compound	space group	theory	remark	formation enthalpy [eV per atom]
LiHfRhSi	F-43m	DFT-PBEsol	-	-0.81
Zr2VGaN	Cmc21	DFT (r2SCAN)	-	-0.96
TiNb2RuN4	Pmm2	DFT (r2SCAN)	-	-0.96
WRuCoIr	Pmmm	MS-B86bl	doubtful: it includes the strain energy of another functional's geometry	-0.15